{"compound": "Ga2NbPO8", "space_group": "P-4", "method": "PBEsol0", "calculated band gap [eV]": 7.23}
{"compound": "tetragonal SrCuSF", "space_group": "P4/nmm", "system": "(100) surface, 9.7 Å thick film", "method": "DFT (r2SCAN)", "electron affinity [eV]": 1.78}
{"compound": "rhombohedral Ti2Ru4PtAl3", "space_group": "R3m", "system": "neutral Al_Ti (next to 6 Al, 1 Pt and 7 Ru), supercell size: 30 atoms, reference: pure elements", "method": "DFT (r2SCAN)", "formation energy [eV]": 0.43}
{"compound": "CsScCdCl6", "space_group": "P312", "method": "PET-OMat-S (machine-learned potential)", "bulk modulus [GPa]": 14}
{"compound": "rock-salt hafnium nitride", "space_group": "Fm-3m", "system": "Pd_Hf, site fraction 1/16", "method": "optB86b-vdW", "density of states within about 0.4 eV of the Fermi level [states/eV per atom]": 0.293}
{"compound": "orthorhombic AgCoF4", "space_group": "Cmmm", "system": "(010) surface, 10.9 Å thick film", "method": "hybrid DFT (HSE06)", "remark": "not the ground state", "mean distance to the nearest neighbour [Å]": 1.986, "distance between the film's outermost nuclei [Å]": 10.03, "shortest distance between two atoms [Å]": 1.812}
{"compound": "cubic ordered Mg0.75Cd0.25IrRhAl", "space_group": "P-43m", "method": "TASK", "calculated band gap [eV]": 0.00}
{"compound": "trigonal SrAu2AgZn2", "space_group": "P-3m1", "system": "(11-20) surface, 8.9 Å thick film", "method": "DFT-LDA", "remark": "doubtful", "density of states within about 0.2 eV of the Fermi level [states/eV per atom]": 0.443}
{"compound": "B-type Sc2O3", "space_group": "C2/m", "system": "Pt substituting for Sc (site 3 of 3), 1 in 12", "method": "rVV10", "calculated gap between filled and empty levels [eV]": 0.582}
{"compound": "monoclinic Ca6S5", "space_group": "C2/m", "system": "(010) surface, 6.0 Å thick film", "method": "DFT (PBEsol)", "surface energy [J/m²]": 1.04}
{"compound": "Nb2WCrC2", "space_group": "P4mm", "system": "neutral C interstitial, 24-atom cell, from the pure elements", "method": "MS1", "remark": "doubtful: it includes the strain energy of another functional's geometry", "formation energy [eV]": 1.48}
{"compound": "tetragonal ZrNi2Si2", "space_group": "I4/mmm", "system": "Hf_Zr, site fraction 1/5", "method": "AM05", "density of states within about 0.4 eV of the Fermi level [states/eV per atom]": 0.599}
{"compound": "rhombohedral Hf3VTe8", "space_group": "R-3m", "system": "free-standing 2D crystal, 1 monolayer", "method": "rev-vdW-DF2", "formation energy [eV per atom]": -0.56}
{"compound": "InGa2Sb3", "space_group": "Cmc21", "system": "(110) surface, 8.6 Å film", "method": "HISS", "calculated smallest direct gap [eV]": 1.927}
{"compound": "tetragonal BeCd4Se4S", "space_group": "I-4", "method": "PET-OMAD-S+D3(BJ) (machine-learned potential)", "volume [Å³ per atom]": 23.9}
{"compound": "tetragonal Y2ScGaN", "space_group": "P4/mmm", "system": "neutral Ga_Sc, 30-atom supercell", "method": "DFT (PBEsol)", "density of states within about 0.4 eV of the Fermi level [states/eV per atom]": 0.472}
{"compound": "CaAu2In2", "space_group": "I4/mmm", "system": "(100) surface, 6.5 Å film", "method": "rMS-RPBEl", "work function [eV]": 3.58}
{"compound": "tetragonal MnBi2S4", "space_group": "I41/amd", "system": "Ag_Mn, site fraction 1/4", "method": "DFT-LDA", "calculated widest gap near the Fermi level [eV]": 0.842, "calculated gap between filled and empty levels [eV]": 0.000}
{"compound": "W4MoS6Te4", "system": "sheet", "method": "DFT (r2SCAN)", "remark": "doubtful", "ionization energy [eV]": 5.00}
{"compound": "monoclinic SrAgVO4", "space_group": "P21/m", "system": "neutral Vac_Sr, supercell size: 28 atoms, reference: pure elements", "method": "DFT (PBEsol)", "formation energy [eV]": 7.79}
{"compound": "tetragonal Fe2PtPdNi2", "space_group": "P4/mmm", "method": "PBEsol+SOC", "density of states within about 0.2 eV of the Fermi level [states/eV per atom]": 1.144, "largest spin moment on one atom [μB]": 2.826, "largest orbital moment on one atom, in size [μB]": 0.063}
{"compound": "monoclinic La6Ru2Zn", "space_group": "C2/m", "system": "(010) surface, 5.2 Å thick film", "method": "hybrid DFT (HSE06)", "density of states within about 0.2 eV of the Fermi level [states/eV per atom]": 0.711}
{"compound": "La2Co3CuAs4", "space_group": "P-4m2", "method": "DFT (PBEsol)", "bulk modulus [GPa]": 133}
{"compound": "UPt3", "space_group": "P63/mmc", "system": "(0001) surface, 7.4 Å film", "method": "DFT-LDA", "density of states within about 0.2 eV of the Fermi level [states/eV per atom]": 1.991, "spin polarisation near the Fermi level [%]": 83.37, "largest spin moment on one atom [μB]": 1.572}
{"compound": "BaSrO2", "space_group": "P-6m2", "system": "(11-20) surface, 3.6 Å film", "method": "DFT (r2SCAN)", "ionization energy [eV]": 1.98}
{"compound": "rhombohedral ZrTi3NbN5", "space_group": "R3m", "system": "neutral V_Nb, 40-atom supercell", "method": "hybrid DFT (HSE06)", "density of states within about 0.4 eV of the Fermi level [states/eV per atom]": 0.307}
{"compound": "tetragonal CdZn2O3", "space_group": "I-4m2", "system": "(100) surface, 8.3 Å thick film", "method": "DFT (PBEsol)", "ionization energy [eV]": 5.73}
{"compound": "orthorhombic RuCo5Cu2", "space_group": "Immm", "method": "DFT (PBEsol)", "formation energy [eV per atom]": 0.19}
{"compound": "MoNi3", "space_group": "P63/mmc", "system": "Re substituting for Mo, 1 in 6", "method": "DFT (PBEsol)", "substitution energy [eV]": 0.49}
{"compound": "SrMgZn", "space_group": "P-6m2", "system": "(11-20) surface, 4.8 Å film", "method": "r2SCAN-L", "remark": "doubtful: it includes the strain energy of another functional's geometry", "surface energy [J/m²]": 0.59}
{"compound": "rhombohedral IrRh2NiAl4", "space_group": "R-3m", "method": "DFT (r2SCAN)", "density of states within about 0.2 eV of the Fermi level [states/eV per atom]": 0.619}
{"compound": "Cs5F4Cl", "space_group": "C2/m", "system": "(100) surface, 12.5 Å film", "method": "HISS", "calculated smallest direct gap [eV]": 5.445}